{"compound": "MgAl2O4 (110) [Fd-3m] on IrO2 (100) [P42/mnm]", "method": "r2SCAN+rVV10", "remark": "an idealized interface; this method failed its lab check", "inverse interface capacitance with frozen ions [m²/F]": 0.4, "added equivalent oxide thickness with frozen ions [Å]": 0.1}
{"compound": "SrZrO3 (001) [Pnma] (distorted by relaxation) on Nb (110) [Im-3m]", "method": "r2SCAN+rVV10", "remark": "carriers leaked into the film; an idealized interface; this method failed its lab check", "inverse interface capacitance with frozen ions [m²/F]": -4.4, "added equivalent oxide thickness with frozen ions [Å]": -1.5}
{"compound": "BN (110) [F-43m] on Al (110) [Fm-3m]", "method": "r2SCAN+rVV10", "remark": "an idealized interface; this method failed its lab check", "inverse interface capacitance with frozen ions [m²/F]": -1.0, "added equivalent oxide thickness with frozen ions [Å]": -0.3}
{"compound": "HfO2 (101) [P42/nmc] on Ir (111) [Fm-3m]", "method": "r2SCAN+rVV10", "remark": "an idealized interface; this method failed its lab check", "inverse interface capacitance with frozen ions [m²/F]": -0.1, "added equivalent oxide thickness with frozen ions [Å]": 0.0}